formula & symmetry & system & functional & remark & result \\
\hline
cubic tungsten & Pm-3n, No. 223 & vacancy-assisted Li migration, substituting for W, as a complex with a vacant W site & optB86b-vdW on r²SCAN geometries & the same calculation in r2SCAN missed its lab check on differences between solutes & activation energy of diffusion with equilibrium vacancies 5.85 eV; Ea for diffusion at constant cv 2.24 eV \\
hexagonal Ti2AlN & P6_3/mmc, No. 194 & vacancy-assisted Bi migration, substituting for Al, as a complex with a vacant Al site & DFT-r2SCAN & this method missed its lab check; diffusion in real samples may be far faster & activation energy of diffusion with equilibrium vacancies, referenced to bulk Al 3.57 eV \\
AuAl2 & Fm-3m & Si migration by the vacancy mechanism, on Al's site, paired with a vacancy of Al, rich limits set by the pure elements or spontaneous vacancies, ignoring other compounds & PBEsol on r²SCAN geometries & the same calculation in r2SCAN missed its lab check; diffusion in real samples may be far faster & diffusion activation energy at the equilibrium vacancy concentration under Au-rich conditions 2.21 eV; diffusion activation energy at the equilibrium vacancy concentration under Al-rich conditions 2.89 eV \\
hexagonal tantalum nitride & P-6m2, No. 187 & vacancy-assisted Os migration, Ta sublattice, paired with V_Ta, rich limits at the elemental references or the onset of spontaneous vacancy formation, other compounds not considered & RPBE on r²SCAN geometries & the same calculation in r2SCAN missed its lab check; diffusion in real samples may be far faster & diffusion activation energy at the equilibrium vacancy concentration under Ta-rich conditions 5.43 eV; diffusion activation energy at the equilibrium vacancy concentration under N-rich conditions 3.54 eV \\
cubic rhodium aluminide & Pm-3m, No. 221 & Rh vacancy (V_Rh) diffusion, self-diffusion, rich conditions limited only by precipitation of the pure elements or spontaneous vacancies, not by secondary compounds & DFT-r2SCAN & this method missed its lab check; diffusion in real samples may be far faster & diffusion activation energy at the equilibrium vacancy concentration under Rh-rich conditions 5.35 eV; diffusion activation energy at the equilibrium vacancy concentration under Al-rich conditions 3.57 eV \\
tetragonal Ru2Al3 & I4/mmm, No. 139 & vacancy-assisted Ga migration, Ru sublattice, paired with V_Ru, rich limits at the elemental references or the onset of spontaneous vacancy formation, other compounds not considered & PBEsol on r²SCAN geometries & the same calculation in r2SCAN missed its lab check; an upper bound; diffusion in real samples may be far faster & diffusion activation energy at the equilibrium vacancy concentration under Ru-rich conditions 5.32 eV; diffusion activation energy at the equilibrium vacancy concentration under Al-rich conditions 3.64 eV \\